1. amorphous Ga-Zn oxide (Ga:Zn = 2:1), O atom (bonded to 3 Ga and 1 Zn; to 2 Ga and 1 Zn without the defect; 3.02 Å from the defect) at an O vacancy with one H 2.6 Å away (charge -1; as H on metal; the missing O was bonded to 3 Ga; the metals nearest to the vacant site are Ga at 1.4 Å, Ga at 1.6 Å, Ga at 2.2 Å, Ga at 3.4 Å and Zn at 3.4 Å): r2SCAN (remark: such values missed their lab check; a learned potential made the glass; metals trap two of the electrons; the sign means little, as η is near 1) quadrupole coupling C_Q of ¹⁷O -3.14 MHz, field-gradient asymmetry η 0.95